Ti3W [Cmcm]; PBEsol + spin-orbit coupling; temperature coefficient of resistance (TCR) at 300 K 0.36 % per K; resistivity ρ at T = 77 K 21 μΩ cm; resistivity of a 8 nm nanowire along the most favorable of the three axes at 300 K 130 μΩ cm; 300 K current-weighted mean free path of conduction electrons 1.0 nm; Drude relaxation time at 300 K 3.1 fs; Wiedemann–Franz electronic thermal conductivity at 300 K 6.1 W/m-K
rhombohedral GeSbTe$_3$ [R3m, No. 160]; PBEsol + spin-orbit coupling; temperature coefficient of resistance (TCR) at 300 K 0.34 % per K; resistivity ρ at T = 77 K 7.1 μΩ cm; resistivity of a 8 nm nanowire along the most favorable of the three axes at 300 K 49 μΩ cm; 300 K current-weighted mean free path of conduction electrons 5.0 nm; Drude relaxation time at 300 K 6.5 fs; Wiedemann–Franz electronic thermal conductivity at 300 K 22 W/m-K
monoclinic InPd$_2$Ca$_2$ [C2/c, No. 15]; r2SCAN; temperature coefficient of resistance (TCR) at 300 K 0.35 % per K; resistivity ρ at T = 77 K 3.9 μΩ cm; resistivity of a 8 nm nanowire along the most favorable of the three axes at 300 K 40 μΩ cm; 300 K current-weighted mean free path of conduction electrons 18 nm; Drude relaxation time at 300 K 28 fs; Wiedemann–Franz electronic thermal conductivity at 300 K 37 W/m-K
hexagonal Ga$_2$Y [P6/mmm, No. 191]; r2SCAN; temperature coefficient of resistance (TCR) at 300 K 0.35 % per K; resistivity ρ at T = 77 K 5.6 μΩ cm; resistivity of a 8 nm nanowire along the most favorable of the three axes at 300 K 38 μΩ cm; 300 K current-weighted mean free path of conduction electrons 6.1 nm; Drude relaxation time at 300 K 7.6 fs; Wiedemann–Franz electronic thermal conductivity at 300 K 26 W/m-K
tetragonal RhLaSi$_3$ [I4mm, No. 107]; r2SCAN; temperature coefficient of resistance (TCR) at 300 K 0.39 % per K; resistivity ρ at T = 77 K 3.6 μΩ cm; resistivity of a 8 nm nanowire along the most favorable of the three axes at 300 K 47 μΩ cm; 300 K current-weighted mean free path of conduction electrons 6.3 nm; Drude relaxation time at 300 K 9.1 fs; Wiedemann–Franz electronic thermal conductivity at 300 K 25 W/m-K
B1 LaS; r2SCAN; temperature coefficient of resistance (TCR) at 300 K 0.36 % per K; resistivity ρ at T = 77 K 3.0 μΩ cm; resistivity of a 8 nm nanowire along the most favorable of the three axes at 300 K 29 μΩ cm; 300 K current-weighted mean free path of conduction electrons 6.9 nm; Drude relaxation time at 300 K 8.4 fs; Wiedemann–Franz electronic thermal conductivity at 300 K 43 W/m-K
Sr2Mg3Zn2 [C2/m]; r2SCAN; temperature coefficient of resistance (TCR) at 300 K 0.35 % per K; resistivity ρ at T = 77 K 4.6 μΩ cm; resistivity of a 8 nm nanowire along the most favorable of the three axes at 300 K 29 μΩ cm; 300 K current-weighted mean free path of conduction electrons 6.8 nm; Drude relaxation time at 300 K 9.5 fs; Wiedemann–Franz electronic thermal conductivity at 300 K 30 W/m-K
tetragonal Ru$_4$YB$_4$ [I4$_1$/acd, No. 142]; PBEsol; temperature coefficient of resistance (TCR) at 300 K 0.41 % per K; resistivity ρ at T = 77 K 17 μΩ cm; resistivity of a 8 nm nanowire along the most favorable of the three axes at 300 K 140 μΩ cm; 300 K current-weighted mean free path of conduction electrons 1.3 nm; Drude relaxation time at 300 K 6.6 fs; Wiedemann–Franz electronic thermal conductivity at 300 K 5.1 W/m-K
B32 InNa; r2SCAN; temperature coefficient of resistance (TCR) at 300 K 0.34 % per K; resistivity ρ at T = 77 K 6.0 μΩ cm; resistivity of a 8 nm nanowire along the most favorable of the three axes at 300 K 97 μΩ cm; 300 K current-weighted mean free path of conduction electrons 19 nm; Drude relaxation time at 300 K 21 fs; Wiedemann–Franz electronic thermal conductivity at 300 K 26 W/m-K
hexagonal InPdTm [P-62m, No. 189]; r2SCAN; temperature coefficient of resistance (TCR) at 300 K 0.34 % per K; resistivity ρ at T = 77 K 9.4 μΩ cm; resistivity of a 8 nm nanowire along the most favorable of the three axes at 300 K 31 μΩ cm; 300 K current-weighted mean free path of conduction electrons 4.7 nm; Drude relaxation time at 300 K 6.9 fs; Wiedemann–Franz electronic thermal conductivity at 300 K 16 W/m-K
cubic perovskite NbBaO$_3$ [Pm-3m, No. 221]; r2SCAN; temperature coefficient of resistance (TCR) at 300 K 0.50 % per K; resistivity ρ at T = 77 K 0.51 μΩ cm; resistivity of a 8 nm nanowire along the most favorable of the three axes at 300 K 21 μΩ cm; 300 K current-weighted mean free path of conduction electrons 16 nm; Drude relaxation time at 300 K 23 fs; Wiedemann–Franz electronic thermal conductivity at 300 K 74 W/m-K
hexagonal PtYAs [P6$_3$/mmc, No. 194]; r2SCAN; temperature coefficient of resistance (TCR) at 300 K 0.35 % per K; resistivity ρ at T = 77 K 8.7 μΩ cm; resistivity of a 8 nm nanowire along the most favorable of the three axes at 300 K 53 μΩ cm; 300 K current-weighted mean free path of conduction electrons 8.4 nm; Drude relaxation time at 300 K 12 fs; Wiedemann–Franz electronic thermal conductivity at 300 K 17 W/m-K
rhombohedral Sn$_5$Te$_6$ [R-3m, No. 166]; PBEsol + spin-orbit coupling; temperature coefficient of resistance (TCR) at 300 K 0.34 % per K; resistivity ρ at T = 77 K 17 μΩ cm; resistivity of a 8 nm nanowire along the most favorable of the three axes at 300 K 110 μΩ cm; 300 K current-weighted mean free path of conduction electrons 4.1 nm; Drude relaxation time at 300 K 7.4 fs; Wiedemann–Franz electronic thermal conductivity at 300 K 9.6 W/m-K
tetragonal IrLaGe$_3$ [I4mm, No. 107]; PBEsol + spin-orbit coupling; temperature coefficient of resistance (TCR) at 300 K 0.36 % per K; resistivity ρ at T = 77 K 4.6 μΩ cm; resistivity of a 8 nm nanowire along the most favorable of the three axes at 300 K 40 μΩ cm; 300 K current-weighted mean free path of conduction electrons 8.6 nm; Drude relaxation time at 300 K 14 fs; Wiedemann–Franz electronic thermal conductivity at 300 K 27 W/m-K
cubic Pt$_2$Ba [Fd-3m, No. 227]; PBEsol + spin-orbit coupling; temperature coefficient of resistance (TCR) at 300 K 0.34 % per K; resistivity ρ at T = 77 K 6.3 μΩ cm; resistivity of a 8 nm nanowire along the most favorable of the three axes at 300 K 56 μΩ cm; 300 K current-weighted mean free path of conduction electrons 7.4 nm; Drude relaxation time at 300 K 13 fs; Wiedemann–Franz electronic thermal conductivity at 300 K 25 W/m-K
monoclinic Sc$_3$Se$_4$ [C2/m, No. 12]; r2SCAN; temperature coefficient of resistance (TCR) at 300 K 0.37 % per K; resistivity ρ at T = 77 K 5.1 μΩ cm; resistivity of a 8 nm nanowire along the most favorable of the three axes at 300 K 55 μΩ cm; 300 K current-weighted mean free path of conduction electrons 7.5 nm; Drude relaxation time at 300 K 14 fs; Wiedemann–Franz electronic thermal conductivity at 300 K 20 W/m-K
alpha-AuTi; PBEsol + spin-orbit coupling; temperature coefficient of resistance (TCR) at 300 K 0.37 % per K; resistivity ρ at T = 77 K 2.7 μΩ cm; resistivity of a 8 nm nanowire along the most favorable of the three axes at 300 K 27 μΩ cm; 300 K current-weighted mean free path of conduction electrons 8.1 nm; Drude relaxation time at 300 K 18 fs; Wiedemann–Franz electronic thermal conductivity at 300 K 41 W/m-K
Sn4P3 [R-3m]; r2SCAN; temperature coefficient of resistance (TCR) at 300 K 0.37 % per K; resistivity ρ at T = 77 K 3.3 μΩ cm; resistivity of a 8 nm nanowire along the most favorable of the three axes at 300 K 34 μΩ cm; 300 K current-weighted mean free path of conduction electrons 9.8 nm; Drude relaxation time at 300 K 9.9 fs; Wiedemann–Franz electronic thermal conductivity at 300 K 34 W/m-K
CsCl-type AgSc; r2SCAN; temperature coefficient of resistance (TCR) at 300 K 0.35 % per K; resistivity ρ at T = 77 K 4.2 μΩ cm; resistivity of a 8 nm nanowire along the most favorable of the three axes at 300 K 27 μΩ cm; 300 K current-weighted mean free path of conduction electrons 5.1 nm; Drude relaxation time at 300 K 8.4 fs; Wiedemann–Franz electronic thermal conductivity at 300 K 36 W/m-K
Nb5Ge3B [P63/mcm]; r2SCAN; temperature coefficient of resistance (TCR) at 300 K 0.39 % per K; resistivity ρ at T = 77 K 5.6 μΩ cm; resistivity of a 8 nm nanowire along the most favorable of the three axes at 300 K 53 μΩ cm; 300 K current-weighted mean free path of conduction electrons 3.9 nm; Drude relaxation time at 300 K 8.5 fs; Wiedemann–Franz electronic thermal conductivity at 300 K 16 W/m-K
tetragonal ZnPd$_6$Nb [P4/mmm, No. 123]; r2SCAN; temperature coefficient of resistance (TCR) at 300 K 0.35 % per K; resistivity ρ at T = 77 K 3.2 μΩ cm; resistivity of a 8 nm nanowire along the most favorable of the three axes at 300 K 28 μΩ cm; 300 K current-weighted mean free path of conduction electrons 16 nm; Drude relaxation time at 300 K 23 fs; Wiedemann–Franz electronic thermal conductivity at 300 K 41 W/m-K
Sr2PdAuAs2 [P-6m2]; PBEsol + spin-orbit coupling; temperature coefficient of resistance (TCR) at 300 K 0.35 % per K; resistivity ρ at T = 77 K 3.7 μΩ cm; resistivity of a 8 nm nanowire along the most favorable of the three axes at 300 K 25 μΩ cm; 300 K current-weighted mean free path of conduction electrons 14 nm; Drude relaxation time at 300 K 19 fs; Wiedemann–Franz electronic thermal conductivity at 300 K 37 W/m-K
tetragonal Ta$_5$As$_4$ [I4/m, No. 87]; PBEsol + spin-orbit coupling; temperature coefficient of resistance (TCR) at 300 K 0.36 % per K; resistivity ρ at T = 77 K 8.1 μΩ cm; resistivity of a 8 nm nanowire along the most favorable of the three axes at 300 K 57 μΩ cm; 300 K current-weighted mean free path of conduction electrons 6.0 nm; Drude relaxation time at 300 K 14 fs; Wiedemann–Franz electronic thermal conductivity at 300 K 14 W/m-K
ScZrN [P-6m2]; r2SCAN; temperature coefficient of resistance (TCR) at 300 K 0.38 % per K; resistivity ρ at T = 77 K 7.8 μΩ cm; resistivity of a 8 nm nanowire along the most favorable of the three axes at 300 K 64 μΩ cm; 300 K current-weighted mean free path of conduction electrons 10 nm; Drude relaxation time at 300 K 22 fs; Wiedemann–Franz electronic thermal conductivity at 300 K 15 W/m-K
orthorhombic Al$_2$AuBa [Cmcm, No. 63]; r2SCAN; temperature coefficient of resistance (TCR) at 300 K 0.36 % per K; resistivity ρ at T = 77 K 4.5 μΩ cm; resistivity of a 8 nm nanowire along the most favorable of the three axes at 300 K 36 μΩ cm; 300 K current-weighted mean free path of conduction electrons 8.0 nm; Drude relaxation time at 300 K 11 fs; Wiedemann–Franz electronic thermal conductivity at 300 K 28 W/m-K
hexagonal Ni$_4$LaB [P6/mmm, No. 191]; r2SCAN; temperature coefficient of resistance (TCR) at 300 K 0.38 % per K; resistivity ρ at T = 77 K 4.0 μΩ cm; resistivity of a 8 nm nanowire along the most favorable of the three axes at 300 K 19 μΩ cm; 300 K current-weighted mean free path of conduction electrons 6.7 nm; Drude relaxation time at 300 K 16 fs; Wiedemann–Franz electronic thermal conductivity at 300 K 28 W/m-K
hexagonal Au$_5$K [P6/mmm, No. 191]; r2SCAN; temperature coefficient of resistance (TCR) at 300 K 0.34 % per K; resistivity ρ at T = 77 K 2.5 μΩ cm; resistivity of a 8 nm nanowire along the most favorable of the three axes at 300 K 18 μΩ cm; 300 K current-weighted mean free path of conduction electrons 16 nm; Drude relaxation time at 300 K 14 fs; Wiedemann–Franz electronic thermal conductivity at 300 K 66 W/m-K
NdAg2In [Fm-3m]; r2SCAN; temperature coefficient of resistance (TCR) at 300 K 0.34 % per K; resistivity ρ at T = 77 K 6.4 μΩ cm; resistivity of a 8 nm nanowire along the most favorable of the three axes at 300 K 47 μΩ cm; 300 K current-weighted mean free path of conduction electrons 6.9 nm; Drude relaxation time at 300 K 8.6 fs; Wiedemann–Franz electronic thermal conductivity at 300 K 26 W/m-K
tetragonal Hf$_3$Ge$_2$ [P4/mbm, No. 127]; r2SCAN; temperature coefficient of resistance (TCR) at 300 K 0.35 % per K; resistivity ρ at T = 77 K 8.0 μΩ cm; resistivity of a 8 nm nanowire along the most favorable of the three axes at 300 K 55 μΩ cm; 300 K current-weighted mean free path of conduction electrons 4.1 nm; Drude relaxation time at 300 K 9.2 fs; Wiedemann–Franz electronic thermal conductivity at 300 K 16 W/m-K
orthorhombic AlCu$_4$Ca [Cmmm, No. 65]; r2SCAN; temperature coefficient of resistance (TCR) at 300 K 0.37 % per K; resistivity ρ at T = 77 K 1.3 μΩ cm; resistivity of a 8 nm nanowire along the most favorable of the three axes at 300 K 13 μΩ cm; 300 K current-weighted mean free path of conduction electrons 11 nm; Drude relaxation time at 300 K 12 fs; Wiedemann–Franz electronic thermal conductivity at 300 K 87 W/m-K
C15 CaPd2 [Fd-3m]; r2SCAN; temperature coefficient of resistance (TCR) at 300 K 0.35 % per K; resistivity ρ at T = 77 K 4.1 μΩ cm; resistivity of a 8 nm nanowire along the most favorable of the three axes at 300 K 42 μΩ cm; 300 K current-weighted mean free path of conduction electrons 8.8 nm; Drude relaxation time at 300 K 16 fs; Wiedemann–Franz electronic thermal conductivity at 300 K 36 W/m-K
trigonal HfY$_2$N$_3$ [P-3m1, No. 164]; PBEsol + spin-orbit coupling; temperature coefficient of resistance (TCR) at 300 K 0.47 % per K; resistivity ρ at T = 77 K 0.96 μΩ cm; resistivity of a 8 nm nanowire along the most favorable of the three axes at 300 K 32 μΩ cm; 300 K current-weighted mean free path of conduction electrons 12 nm; Drude relaxation time at 300 K 13 fs; Wiedemann–Franz electronic thermal conductivity at 300 K 52 W/m-K